DFT results

compound  case  method  remark  result
am-InGaZnO4  O atom (of a hydroxyl; neighbours Zn at 2.10 Å (which has 5 O), In at 2.12 Å (6 O), In at 2.25 Å (6 O); H at 0.975 Å; 0.98 Å from the defect) at interstitial H (charge -1; as a hydroxyl; nearest metals Zn at 2.1 Å, Ga at 2.4 Å, In at 2.5 Å, Zn at 2.6 Å and Zn at 2.7 Å)  r2SCAN ΔSCF  a learned potential made the glass; metals trap two of the electrons, and in HSE06 such forms are almost never as stable as charge +1; includes a lasting rearrangement of the glass; without the cell's charged background, about 0.2 eV higher per unit of positive charge  ΔBE(O 1s) relative to the O mean in the defect-free film 1.44 eV
OH-terminated α-cristobalite SiO2(101) bearing 4.9 single Si–OH groups per square nanometer  O atom (in HMgO; bonded to H and Mg; accepting an H bond from O) of the adsorbed product of the step O-Mg(C5H5)* + H2O → O-Mg(OH)* + CpH (earlier: MgCp2 binds at O-H and loses Cp as CpH), surface coverage 0.61 nm⁻²  PBEsol ΔSCF on r2SCAN+rVV10 geometries  not checked against measurements; the product may have lower forms  O 1s BE shift from O with 2 bonded H neighbors in H2O vapor -2.87 eV